{"compound": "Br6Cs2NaSb", "space_group": "Fm-3m, No. 225", "method": "PET-MAD-S 1.6+D3(BJ) (machine-learned potential)", "atomic volume [Å³ per atom]": 35.7}